DFT results

Calculations on a Zn interstitial (Zn$_{i}$) in trigonal tellurium with the study of a defect (r2SCAN+rVV10, against HSE06's band edges) yield a defect formation energy at mid-gap under the most favorable growth conditions of 1.77 eV and a formation energy of the interstitial with the Fermi level at midgap, referenced to the pure element of 0.70 eV. With rev-vdW-DF2, we obtain for CdTc2O8 (P-3m1) a volume per atom of 17.1 Å^3/atom. With r2SCANh, we obtain for WFe$_{15}$P$_{64}$ (P1) a magnetic moment of 0.00 Bohr magnetons per atom. Calculations on the ordered Hf$_{0.75}$Zr$_{2.25}$O (11$\bar{2}$3) surface (R32) with r²SCAN yield a surface formation energy of 1.93 J m⁻².